Computed values

3C-SiC (space group F-43m), interstitial P diffusion, path: the lowest for long-range travel, charge +1; DFT-r2SCAN (remark: a change of spin could lower the barrier; a rival form or path lies close; not checked against measurements); migration volume (positive if pressure raises the barrier) -6.1 Å³; slope of the migration barrier with tensile biaxial strain in the (001) plane (minimum over orientations) 59 meV/%; slope of the migration barrier with tensile biaxial strain in the (001) plane (maximum over orientations) 163 meV/%; slope of the migration barrier with tensile strain under uniaxial stress along [110] (minimum over orientations) -39 meV/%; slope of the migration barrier with tensile strain under uniaxial stress along [110] (maximum over orientations) 161 meV/%
c-Si, interstitial Ti diffusion, path: the lowest for long-range travel, charge 0; DFT-PBEsol (remark: an unconfirmed saddle; the same calculation in r2SCAN missed its lab check); migration volume (positive if pressure raises the barrier) 10.2 Å³; slope of the migration barrier with tensile biaxial strain in the (001) plane (minimum over orientations) -89 meV/%; slope of the migration barrier with tensile biaxial strain in the (001) plane (maximum over orientations) -37 meV/%; slope of the migration barrier with tensile strain under uniaxial stress along [110] (minimum over orientations) -93 meV/%; slope of the migration barrier with tensile strain under uniaxial stress along [110] (maximum over orientations) 10 meV/%